When Fe in dilute solid solution in Ti<sub>2</sub>CN (P4/mmm) is calculated with DFT (r2SCAN), the heat of solution of Fe is 1.90 eV, the heat of solution of Fe at saturation is 1.90 eV and the change of volume by one atom of Fe is 0.0 Å³. We ran DFT (r2SCAN) on Fe in dilute solid solution in Ru<sub>5</sub>Si<sub>3</sub> (Pbam) and found that its heat of solution of Fe is -0.03 eV, its heat of solution of Fe at saturation is 0.58 eV and its change of volume by one atom of Fe is -0.6 Å³. When Fe in dilute solid solution in Hf<sub>2</sub>N (P4<sub>2</sub>/mnm) is calculated with DFT (r2SCAN), the heat of solution of Fe is 2.05 eV, the heat of solution of Fe at saturation is 2.37 eV and the change of volume by one atom of Fe is 13.1 Å³. When Fe in dilute solid solution in Ti<sub>5</sub>Al<sub>2</sub>C<sub>3</sub> (R-3m) is calculated with DFT (r2SCAN), the heat of solution of Fe is 1.16 eV, the heat of solution of Fe at saturation is 1.36 eV and the change of volume by one atom of Fe is -2.0 Å³. When a dilute Fe solute in Zr6Ga2C (P21/c) is calculated with DFT (r2SCAN), the heat of solution of Fe is 0.16 eV, the heat of solution of Fe at saturation is 0.46 eV and the change of volume by one atom of Fe is -3.3 Å³.